Formula & System & Method & Remark & Xe 3d5/2 binding energy (referenced to the vacuum level of the adsorbate-free surface, calibrated to one measured line) [eV] \\
\hline
bare monoclinic HfO2(001) & Xe atom (bonded to Hf of the surface) of reacted XeF2 (split into Xe (on Hf) and 2 × F (on Hf)), coverage 0.95 per nm² & r2SCAN ΔSCF on r2SCAN+rVV10 geometries & its lab check passed, but had no case like this; the surface is metastable, as it has a lower form; other products may be lower & 675.68 \\